Computed values

| compound | space group | system | method | remark | result |
|---|---|---|---|---|---|
| SnP<sub>2</sub>S<sub>6</sub> | R3, No. 146 | - | vdW-DF3-opt2 | - | mass density 3.09 g/cc; decomposition energy (negative if stable) -15 meV per atom |
| SmNiSb | P6<sub>3</sub>/mmc, No. 194 | - | r²SCAN | - | heat of formation -0.92 eV per atom |
| CaTaB4 | P6/mmm | - | r²SCAN | - | V/N 10.4 Å³ per atom |
| CsCl-type ThBi | - | - | GGA-PBE | - | mass density 11.94 g/cc; decomposition energy (negative if stable) 26 meV per atom; atomisation energy per atom 4.95 eV per atom; DOS at the Fermi level 1.25 per eV per atom |
| FeNiSi | Pnma, No. 62 | (210) facet | RPBE | - | ΔE_H (RPBE) -0.50 eV; CH<sub>3</sub> adsorption energy (RPBE) 0.75 eV; DFT-RPBE adsorption energy of atomic hydrogen minus that of CH<sub>3</sub> -1.26 eV |
| isolated Sb atom in bulk Cu subjected to −1.5 GPa at 385 °C | - | - | GGA-PBEsol | positive pressure is hydrostatic tension | solute-vacancy binding energy E<sub>b</sub> 0.483 eV; attempt frequency ν<sub>0</sub> 3.22 THz |
| AlPO<sub>4</sub> with the CAN topology at 350 K and 2.5 bar | - | SF<sub>6</sub>, no co-adsorbates | VASP (PBE-D3) | - | Q<sub>st</sub> 48.0 kJ/mol; guest diffusion barrier 1.13 RT |
| SrPrAl<sub>4</sub> | F-43m, No. 216 | - | BEEF-vdW | 4f moments left out | net spin moment 0.00 μ_B/atom |
| Tl<sub>2</sub>ZrBr<sub>6</sub> | P4/mnc, No. 128 | - | DD-r²SCANH with spin-orbit coupling | - | excess of the smallest direct bandgap over the fundamental bandgap at the DD-r2SCANH level 0.12 eV |
| Ge:Ga ([Ga] = 10^20.45 cm⁻³) grown at 600 °C | - | - | HSE (25% exact exchange in Si, 33% in Ge) defect energies in mass action | - | base-10 logarithm of the hole concentration per cm³ 20.45 |
| NbC electrode on the HfO<sub>2</sub>/SiO<sub>2</sub> bilayer (2.15 nm/0.4 nm) with 1 aluminum and 2 zirconium atoms at the cap plane, 3 O-plane and 4 contact-plane sites unoccupied, and 2 nitrogen atom(s) at the second plane | - | - | Tsu-Esaki tunnelling with the PBEsol/HSE06 barrier and PBEsol band mass | - | log₁₀ J<sub>g</sub> -5.67 A/cm² |
| Cs2Cu7Se6 | R32 | element: Cu, temperature: 600, vacancies: 0 | PET-MAD, by classical dynamics | an upper limit | log10 of the Cu tracer diffusivity (or its upper bound) at 600 K in the defect-free crystal from universal MLIP molecular dynamics -7.72 cm²/s |